Within r2SCAN, an O atom (bonded to 2 In and 2 Ga; to 1 In and 2 Ga without the defect; 3.60 Å from the defect) at interstitial H (charge -1; as a hydroxyl; nearest metals Zn at 2.6 Å, In at 2.7 Å, In at 2.7 Å, In at 2.7 Å and In at 2.9 Å) in amorphous InGaZnO4 (cooled at 270 K/ps) (remark: not checked against measurements; a learned potential made the glass; it may ionize in a larger cell; metals trap two of the electrons, and in HSE06 such forms are almost never as stable as charge +1; without the cell's charged background, about 0.2 eV higher per unit of positive charge; with the core hole its sign may differ) is found to have an initial-state O 1s binding-energy shift (relative to its element's mean in the defect-free film) of -0.39 eV and an initial-state O 1s binding-energy shift (relative to the same atom without the defect) of -0.15 eV.